First-principles data

When magnesium cyanamide (01-12) with a trinickel boride (001) overlayer is calculated with r²SCAN+rVV10 (remark: this method failed a lab check: work of separation), the work of interfacial separation is 1.22 J m-2. We ran r²SCAN+rVV10 with HSE06 band edges on nickel diantimonide (010)/hafnium disulfide (0001) (remark: this method failed a lab check: a barrier's change between two metals on one substrate) and found that its barrier height ΦBn is 0.269 eV and its barrier height ΦBp is 1.58 eV. We ran r²SCAN+rVV10 with HSE06 band edges on dicobalt silicide (100)/hafnium triselenide (10-1), fit 3 (remark: this method failed a lab check: a barrier's change between two metals on one substrate) and found that its barrier height ΦBn is 0.770 eV and its barrier height ΦBp is 0.0566 eV. When germanium(110) with a barium magnesium fluoride (010) overlayer is calculated with r²SCAN+rVV10, the work of interfacial separation is 0.428 J m-2, the minimum distance across the interface d_min is 2.46 angstrom and the interfacial dipole energy is -0.651 eV. We ran r²SCAN+rVV10 with HSE06 band edges on P42/mnm MnO2(100) on I4/mmm Ba2PbO4(001) and found that its hole barrier from MnO2 into Ba2PbO4 is -0.460 eV and its electron barrier from Ba2PbO4 into MnO2 is -1.10 eV. When AlSiCN (P3m1, trigonal) is calculated with r²SCAN, the shear modulus is 157 GPa and the Young's modulus E is 380 GPa. We ran r²SCAN+rVV10 on P6/mmm ZrB2(0001) on P6/mmm NbAu2(10-10) and found that its work of interfacial separation is 6.40 J m-2, its minimum distance across the interface d_min is 2.32 angstrom and its ΔΦ (ZrB2 relative to NbAu2) is 2.06 eV. When YNi2(111) with a terbium monotelluride (100) overlayer is calculated with r²SCAN+rVV10, the work of interfacial separation is 1.75 J m-2, the minimum distance across the interface d_min is 2.52 angstrom and the ΔΦ (TbTe relative to YNi2) is -0.191 eV. When Ga2AsP(112) [zincblende (110)] on top of TmNiSb(110) is calculated with r²SCAN+rVV10 with HSE06 band edges (remark: 4f levels left out), the hole barrier from Ga2AsP into TmNiSb is -0.436 eV and the electron barrier from TmNiSb into Ga2AsP is 0.941 eV. When the interface of AlGaAs (Al fraction 0.4375) with GaAsP (P fraction 0.1875), (001) orientation, at the in-plane lattice constant of GaAs is calculated with HSE06 with spin–orbit coupling, the electron barrier from Al0.4375Ga0.5625As into GaAs0.8125P0.1875 is -0.262 eV, the hole barrier from Al0.4375Ga0.5625As into GaAs0.8125P0.1875 is -0.194 eV, the calculated Eg(Al0.4375Ga0.5625As) is 1.92 eV and the calculated Eg(GaAs0.8125P0.1875) is 1.46 eV. When SrGeTeO6(0001) with a vanadium dihydride (111) overlayer is calculated with r²SCAN+rVV10 (remark: this method failed a lab check: work of separation), the work of interfacial separation is 0.315 J m-2. When lanthanum dihydride (111) with a tantalum disulfide (0001) overlayer is calculated with r²SCAN+rVV10, the work of interfacial separation is 2.35 J m-2, the minimum distance across the interface d_min is 2.72 angstrom and the ΔΦ (TaS2 relative to LaH2) is 3.55 eV. We ran r²SCAN on Ni2PtSi (I4/mcm, tetragonal) and found that its shear modulus is 89 GPa and its Young's modulus E is 238 GPa. We ran r²SCAN+rVV10 with HSE06 band edges on silver subfluoride (01-11)/bismuth oxyselenide (101) (remark: this method failed a lab check: a barrier's change between two metals on one substrate) and found that its barrier height ΦBn is -0.0570 eV and its barrier height ΦBp is 1.01 eV. When triclinic HZO(001) [baddeleyite (001)] with a molybdenum disilicide (001) overlayer, fit 2 is calculated with r²SCAN+rVV10, the minimum distance across the interface d_min is 1.70 angstrom and the interfacial dipole energy is 0.731 eV. When La2GeAs (Cmcm, orthorhombic) is calculated with r²SCAN, the density is 6.13 g/cm^3, the energy relative to the most stable decomposition products is 19 meV atom⁻¹, the cohesive energy (E_coh) is 5.02 eV/atom and the density of states at the Fermi energy is 0.42 per eV per atom.